Simulation summary

1. In3Ga2AlP6 in Pm: GLLB-SC hole mass (harmonic mean over directions) 0.279 m_e
2. Mg3PbZn2S6 in No. 1: GW (G0W0 from r2SCAN) theoretical smallest direct gap 3.539 eV
3. K2TeBr4I2 in C2/m, -1% biaxial strain in the (010) plane: HSE theoretical smallest direct gap 2.764 eV, hole mass (harmonic mean over directions) 1.402 m_e, energy relative to the unstrained cell 0.399 meV/atom, mean in-plane stress, positive in tension -0.156 GPa
4. ZnCuMo2O8 in P-1: r²SCAN theoretical band gap 0.90 eV